Task: estimate the TM result for Ru$_{6}$MoCr (P-6m2, hexagonal) (uniaxial [11-20] strain of +1%).
Answer: DOS within ~0.2 eV of E$_{F}$ 1.086 states/eV per atom

Task: estimate the PBEsol result for Mg$_{3}$BeS$_{2}$Se$_{2}$ (R3m, rhombohedral) ((10-10)-plane biaxial strain: -2.25%).
Answer: calculated electronic band gap 2.37 eV

Task: estimate the HSE06 result for Ag$_{2}$GeSSe$_{2}$ (Cmc2$_{1}$, orthorhombic) ((001)-plane biaxial strain: -2.4%).
Answer: volume per atom 24.0 Å3/atom

Q: What does PBEsol give for In$_{2}$AuPd$_{11}$Sc$_{2}$ (I4/mmm, tetragonal)?
A: The volume per atom is 15.6 Å3/atom.

Task: estimate the PET-OMAD-S (machine-learned potential) result for ordered ScSi$_{0.25}$Ge$_{0.75}$ (P-1, triclinic) (P-1 ordered phase, 25% dissimilar pairs).
Answer: E$_{form}$ -0.91 eV/atom

Task: estimate the MACE-MPA-0 (machine-learned potential) result for W4IrPtNi2Al8 (Fmm2) (remark: doubtful: it relaxed to a cell whose proportions differ from the given one's by over 8%).
Answer: lowest zone-center optical phonon frequency (negative if imaginary) -53.78 cm^-1

Q: What does r²SCAN-L give for CO$_{2}$ (P4$_{2}$/mnm, tetragonal) (pressure: 2 GPa)?
A: The calculated min. direct gap is 7.571 eV.

Q: What does r²SCAN+rVV10 give for PbGeBr$_{4}$ (C2/m, monoclinic)?
A: The volumetric mass density is 5.158 g/cc, the average nearest-neighbor distance ⟨d$_{NN}$⟩ is 2.859 angstrom, the lattice parameter a is 14.57 angstrom, the lattice parameter b is 4.164 angstrom, the cell parameter along the c axis is 7.318 angstrom and the conventional unit cell angle β is 119.6 degrees.